First-principles data

## a-SiO₂ (normal density, bond-switching model), reaction Si-O + HBr → Si-Br + H-O of one molecule with one Si-O bond, at the transition state for a single 1.63 Å bond picked because its product lies low, with 4 O on the attacked Si and 2 Si on the leaving O at 133° to the bond
r2SCAN+rVV10 results
remark: the glass is a bond-switching model
distance from the attacked Si to the leaving O: 1.83 Å
distance from the attacked Si to the molecule's Br: 2.70 Å
distance from the molecule's Br to the transferred H: 1.92 Å
distance from the leaving O to the transferred H: 1.05 Å

## Si₃₀B₈O₇₂ model of borosilicate glass with four B for every 15 Si, reaction Si-O + HCl → Si-Cl + H-O of one molecule with one Si-O bond, at one typical 1.61 Å bond of the attacked SiO4 unit, leaving O shared by 2 Si with a bond angle of 144°, product-state values
r2SCAN+rVV10 results
remark: the glass is a bond-switching model
distance from the attacked Si to the leaving O: 2.63 Å
distance from the attacked Si to the molecule's Cl: 2.02 Å
distance from the molecule's Cl to the transferred H: 3.26 Å
distance from the leaving O to the transferred H: 0.97 Å